At the r2SCAN+rVV10 level, the band of the N-C stretch of CH3 bonded to N (the 3rd highest in wavenumber of 3 such; 2 modes per cell) at the reacting site after the step N-H* + Hf(NEtMe)4 → N-Hf(NEtMe)3* + HNEtMe on AlN(10-10), with one NH2 on each top Al and one H on each top N (0.9 nm² cell) (remark: the product may have lower forms) shows a ⟨d⟩ of the stretching bonds of 1.458 angstrom.

According to ωB97M-V/SMD//B3LYP-D4, the aqueous cleavage of the Sb-O bond of Sb(OH)2-OSb(OH)2 (a cluster model of the native oxide of a III-V compound of Sb) by H3PO4 (3 extra explicit H2O, [etchant] = 1 M, associative pathway) (remark: this method missed its lab check) has a gas-phase electronic component of the free-energy barrier at 25 °C of -104.7 kJ/mol, a continuum solvation contribution to the Gibbs energy of activation at 25 °C of 61.6 kJ/mol, a ΔZPVE term in ΔG‡ (25 °C) of 3.4 kJ/mol, a thermal enthalpy contribution to the Gibbs free energy of activation at 25 °C of -5.0 kJ/mol and an activation entropy term −TΔS‡ at 25 °C of 69.4 kJ/mol.

According to r2SCAN+rVV10, the reaction WF6 → WF5* + F* on bare Co(0001) (0.84 nm² cell) (remark: not checked against measurements) has an annealed-surface reaction energy, separated reactants to adsorbed products of -1.29 eV.

At the a collision-limit estimate on PBE0-D3(BJ) level, the gas-phase reaction Te(CF3)Cl → TeCl + CF3 (remark: not checked against measurements; spin-orbit coupling is treated only roughly) shows an upper bound on log10(k∞/s⁻¹) at 200 °C of -3.0, an upper bound on log10(k∞/s⁻¹) at 300 °C of 0.7 and an upper bound on log10(k∞/s⁻¹) at 400 °C of 3.2.

At the r2SCAN+SOC + Boltzmann transport with a constant relaxation time level, Pd3Bi2S2 in #12 (r²SCAN geometry, cell setting with c < b < a) (remark: the same calculation in r2SCAN missed its lab check on Hall coefficients for a constant mean free path; so anisotropic that a polycrystal's value can lie far from the mean) shows a 295 K ordinary Hall coeff. (low field, avg. over directions, − for electrons, + for holes) of 0.945 ×10⁻¹⁰ m³/C.

At the HSE06 on r2SCAN geometries level, the He interstitial at the (11-20) prismatic stacking fault in ZnO in #186 (1/2[1-101] shift, net charge 0 in units of the elementary charge) (remark: not checked against measurements) shows a segregation energy for the most stable site in the planar fault, with negative values meaning binding of -0.727 eV.

At the PBE0-D3(BJ)//ωB97X-D3(BJ) level, the gas-phase dissociation BCl(NMe2) → BCl + NMe2 (remark: not checked against measurements) shows a bond strength (BDE, 0 K) of 3.89 eV.

At the CCSD(T)//ωB97X-D3(BJ) level, the WCl⁻ + NH2 channel of dissociative attachment to WCl(NH2) in the gas phase (remark: not checked against measurements; a ground state's spin is unsure) shows a thermodynamic threshold (T = 0 K) of 2.51 eV.

According to r2SCAN+rVV10, the band of the Si-N stretch of NH bonded to Hf and Si (mixed with the motion of the slab's own bonds; one mode per cell) at the reacting site after the step N-H* + Hf(MeCp)2Me(OMe) → N-Hf(MeCp)2(OMe)* + CH4 on β-Si3N4(0001) with 6.0 NH2 and 6.0 NH per nm² (1.5 nm² cell) (remark: not checked against measurements; the product may have lower forms) has an IR band intensity per simulation cell (electric field along the surface normal) of 120 km/mol.

According to r2SCAN with semicore states, an O atom (bonded to 1 In and 3 Zn at 1.94 to 2.12 Å) (the 3rd highest in coupling of 3 such) in amorphous In-Zn oxide (In:Zn = 1:2) (defect-free, quenched sample 1) (remark: such values missed their lab check; a learned potential made the glass) has an oxygen-17 quadrupolar coupling C_Q of -2.09 MHz.

According to r²SCAN, platinum at an interstitial site (Pt_i) in α-quartz SiO2 in #154 (μ_tot(q = 0) = 0 μB, μ_tot(q = -1) = 1 μB) (remark: one charge is never the lowest (negative U); one vibration describes it poorly; from an extrapolated curve; such barriers missed their lab check, and real ones can be far lower) has a classical thermal barrier for electron capture from the 1D configuration-coordinate model, starting charge state 0 of 0.12 eV, an activation barrier for capture of an electron at charge 0, Marcus model of 0.09 eV and a Marcus barrier height for hole trapping at the defect with charge -1 of 1.38 eV.

At the optB88-vdW//rev-vdW-DF2 level, the reaction Al(N(CH3)2)Cl* → Al(N(CH3)2)* + Cl* on Al/Sc-terminated Al3Sc(111) (remark: this method puts whole depositions too far uphill) shows a surface reaction energy ΔE, each adsorbate in its own cell of 0.32 eV.